| formula | functional | result |
|---|---|---|
| oxygen on a monolayer of Al on Ag(111) at +3% strain | HSE06 (our DFT code, free layers: 3, k points: 16, layers: 6) | differential adsorption energy of oxygen on going from 1/2 to 1 monolayer -5.53 eV |
| Sb_Si in the film at the a-Ti0.50Si0.50/Si interface (wide sample 6, site 22, coordination: 5 Ti, 2 Si) | HSE06 + SOC | bulk-to-site segregation energy -0.61 eV; ΦBn shift -0.002 eV |
| the reaction of HF with H2Si in an H-capped Si2O2 ring | MP2 (PySCF) | energy barrier 0.377 eV |
| In for Si in plane 2 (site 2, with 1 Ti and 4 Si as neighbours) at a contact of amorphous Ti0.50Si0.50 on Si, sample 7 | r²SCAN | change in volume relative to the undoped structure -1.20 Å3; energy remaining after the dopant is removed 0.00064 eV; magnitude of the residual volume change ΔV_res after dopant removal 0.12 Å3 |
| (10-14) ruthenium grain boundary containing an interstitial oxygen impurity in cavity 1 | r²SCAN (VASP, on a learned potential's structure, cutoff ev: 450, mesh ang: 32, semicore: True) | per-defect segregation energy -2.53 eV; interfacial energy of the grain boundary 0.4 J m-2 |
| a Σ11(113) grain boundary in Mo with C in hole 1 and its roomy atom taken out | r²SCAN | per-defect segregation energy -1.41 eV; excess volume per unit grain boundary area 0.813 angstrom |
| Si hop in a-SiO2 (model F, q = +1, path 14 across Si⁴⁺–O–Si⁴⁺, θ(Si–O–Si) = 125°) | HSE06 | E_form vs. the atom in crystalline Si and a host of equal charge -0.13 eV |
| Al for Si in plane 2 (site 4, with 2 Ti and 4 Si as neighbours) at a contact of amorphous Ti0.50Si0.50 on Si, sample 9 | HSE06 + SOC | bulk-to-site segregation energy -1.77 eV; ΦBn shift 0.160 eV |
| a Σ13(510) grain boundary in Mo | LDA (CP2K, unrelaxed, basis: double-ζ polarised, grid ry: 600, mesh ang: 28, reach ang: 12, transmission mesh ang: 130) | specific resistance AR 0.587 fΩ m² |
| O_ads on Ti(0001) (O2 dose 10 L, dosing temperature 450 K) | the mean of r²SCAN and BEEF-vdW | adsorption energy of the last O atoms added -5.80 eV; adsorption energy averaged over all adsorbed O atoms -5.93 eV |
| Si(0)-Si(III)-O hop of C at the interface of (110) silicon with SiO2 (structural model H, entry 17, 2.34 Å Si-Si bond, 129° Si-O-Si angle) | r²SCAN (VASP, relaxed, mesh: 4) | formation energy with respect to the atom in crystalline silicon 1.79 eV |
| S-doped Σ = 13 (510) boundary in copper with the dopant replacing the host atom at the compressed site and the expanded site vacant | r²SCAN (our DFT code, on a learned potential's structure, cutoff ev: 500, lead ang: 26, mesh ang: 28, transmission mesh ang: 130) | specific resistance AR 0.525 fΩ m² |
| S jump across Si(II)-O-Si(IV) bridge no. 15 (bond angle 142°) in model A of the SiO2/Si(001) interface | HSE06 | formation energy with respect to the atom in crystalline silicon 1.13 eV; total-energy change for the migration step 0.400 eV; hopping barrier 0.86 eV |
| oxygen on a monolayer of Ir on Os on Ir(111) | r²SCAN (VASP, free layers: 2, k points: 12, layers: 4, spin orbit: True) | E_ads(O) at 1/4 ML -1.53 eV; wavenumber of the perpendicular mode of adsorbed O at 1/4 ML 511 cm⁻¹ |
| B for Si in the film (site 1, with 1 Ti, 3 Ge and 1 Si as neighbours) at a contact of amorphous Ti0.50(Si,Ge)0.50 on Si0.5Ge0.5, sample 18 | HSE06 + SOC | bulk-to-site segregation energy -0.07 eV; ΦBn shift 0.120 eV |
| Cl-doped W Σ3(112) grain boundary (interstitial site 1) | r²SCAN (CP2K, on a learned potential's structure, mesh ang: 28, transmission mesh ang: 130) | specific resistance AR 1.845 fΩ m² |